Computed values

Compound & Case & Theory & ¹⁴N isotropic hyperfine coupling constant [MHz] & Dipolar hyperfine coupling T of ¹⁴N (A∥ = A_iso + 2T) [MHz] & Atomic spin population (Voronoi partitioning) [electrons] & Atomic s spin population ρs (PAW sphere) [electrons] & Np↑ − Np↓ in the atom's PAW sphere [electrons] \\
\hline
beta-Si3N4 & C incorporated on the Si sublattice next to C incorporated on the N sublattice (CSi–CN), charge 0, spin 1/2, on the N site with 3 Si at a mean 1.73 Å, about Cs symmetry, nucleus: N with 1 C at 1.53 Å and 2 Si at 1.77 Å, 2.51 Å from the atom with the most spin, mean of 2 alike & hybrid DFT (HSE06) & 10.4 & 1.66 & 0.028 & 0.004 & 0.019 \\